Task: estimate the PBEsol ΔSCF on r²SCAN+rVV10 geometries result for a surface Ti atom (bonded to 5 N, and to F of the adsorbate; 0.1 Å above the adsorbate-free surface's top heavy atom) beside reacted HF (split into F (on Ti) and H (on Ti)) on pristine TiN (100) facet (adsorbed at an areal density of 0.86/nm²) (remark: its lab check passed, but had no case like this; other products may be lower).
Answer: core-level Ti 2p3/2 binding-energy shift (relative to the substrate's own line) 0.81 eV